Calculated properties

formula & space group & case & expt. & method & remark & result \\
\hline
EuLiPSe$_4$ & Ama2, no. 40 & - & - & rVV10 & - & cell volume per atom 26 Å3/atom \\
double perovskite NbInCa$_2$O$_6$ & - & - & - & r2SCAN+D4 & - & E$_f$ -2.9 eV per atom \\
tetragonal spinel NbZnLiO$_4$ & - & - & - & r2SCAN+rVV10 & - & E$_f$ -2.5 eV per atom \\
BaLa2In2S7 & Pbam & on the r2SCAN structure & - & r2SCAN with independent particles and HSE06's gap, where absorption reaches 1 per μm & - & computed optical gap E$_{opt}$ 2.58 eV \\
LiIn & Fd-3m & - & - & PBE0 & - & Debye temperature (Θ$_D$) 259 K \\
perovskite ZnKF$_3$ & - & - & refractive index = 1.53 (at 589 nm) & r2SCAN+D3 & of the electrons alone, at long wavelengths & RI 1.51; birefringence 0.000 \\
tetragonal Mo$_5$Si$_3$ & I4/mcm, no. 140 & - & a = 9.648, c = 4.91 Å (W5Si3 type) & vdW-DF-cx & - & lattice parameter a 9.632 Å; c-axis length 4.881 Å \\
zircon-type TbPO$_4$ & - & - & - & DFT-PBE & the highest polar mode's & TO phonon frequency at Γ 1008 cm-1 \\